MACE-MPA-0 (machine-learned potential) gives ilmenite-type zinc metatitanate in R-3, rhombohedral (-2.4% biaxial strain in the (11-20) plane) a V/N of 10.4 Å3/atom.